Computed values

c-silicon, Al_Si-Fe_i, charge +1, spin 2, about Cs symmetry, nucleus: Si with 3 Si at 2.35 to 2.40 Å, 1 Al at 2.51 Å and 1 Fe at 2.61 Å, 2.61 Å from the atom with the most spin, mean of 2 alike | r²SCAN on HSE06 geometries (remark: the isotropic part lacks core polarization) | Si-29 contact hyperfine constant -10.7 MHz | b(²⁹Si) (A∥ = a + 2b) -3.41 MHz
β-silicon nitride, C_Si-C_Si, charge -1, spin 1/2, about C1 symmetry, nucleus: Si with 4 N at 1.73 to 1.78 Å, 2.99 Å from the atom with the most spin | r²SCAN on HSE06 geometries (remark: this charge is never the stable one; the isotropic part lacks core polarization) | Si-29 contact hyperfine constant -43.1 MHz | b(²⁹Si) (A∥ = a + 2b) -2.73 MHz
3C-SiC (F-43m), interstitial Si, 3C polytype, charge +1, spin 1/2, about Cs symmetry, nucleus: Si with 4 C at 1.85 to 1.97 Å and 1 Si at 2.48 Å, 2.48 Å from the atom with the most spin, mean of 2 alike | HSE06 (remark: this charge is never the stable one; the state is in doubt; the isotropic part lacks core polarization) | Si-29 contact hyperfine constant -28.6 MHz | b(²⁹Si) (A∥ = a + 2b) 0.42 MHz
alpha-quartz silica, point defect Fe_i, charge +1, spin 3/2, about C2 symmetry, nucleus: Si with 4 O at 1.60 to 1.65 Å, 2.94 Å from the atom with the most spin, mean of 2 alike | r²SCAN on HSE06 geometries (remark: the isotropic part lacks core polarization) | Si-29 contact hyperfine constant -0.37 MHz | b(²⁹Si) (A∥ = a + 2b) -0.56 MHz